First-principles data

PET-OMat-S (machine-learned potential) predicts that Mn2IrCo (C2/m) (remark: not the ground state) has an average volume per atom of 12 Å^3/atom.